r2SCAN gives Sc4Ge3 (I-43d) a rigidity modulus of 55 GPa and an elastic modulus (E) of 137 GPa. r²SCAN+rVV10 predicts that calcium orthogermanate (Pbam, no. 55) has a rigidity modulus of 82 GPa and an elastic modulus (E) of 207 GPa. r2SCAN predicts that U2RhGa3 (P63/mmc, no. 194) has a rigidity modulus of 65 GPa and an elastic modulus (E) of 164 GPa. r2SCAN gives K3Zn2HF6 (I4/mmm, no. 139) a rigidity modulus of 26 GPa and an elastic modulus (E) of 69 GPa.